compound	space group	theory	net spin moment [μB per atom]
Ag1 Bi2 Cs1 S4	Cmc21, no. 36	r2SCAN+D3	0.00
Bi1 Cl6 Cs2	Fm-3m, no. 225	r2SCAN+U	0.00
Fe1 Ge3 H1 O8	Pm, no. 6	r2SCAN meta-GGA	0.00
C4 N4 Si7	P3m1, no. 156	r2SCAN meta-GGA	0.00
Bi2 Mn1	I4/mcm, no. 140	r2SCAN meta-GGA	0.00
Li4CuAlSe4	P-1	r2SCAN+rVV10	0.00
F13 Sb4 Tl1	I-4, no. 82	DFT (PBE)	0.00
Ge2 O6 Th1	C2/m, no. 12	r2SCAN meta-GGA	0.00
Ca1 Cs2 Si4	P21/m, no. 11	r2SCAN meta-GGA	0.00
Be1 Fe2 W1	Fm-3m, no. 225	DFT (PBE)	0.00
Ca2 Ir1 Ni1 O6	C2/m, no. 12	r2SCAN meta-GGA	0.00
Al1 Fe1 Li2 O4	C2221, no. 20	r2SCAN+U	0.00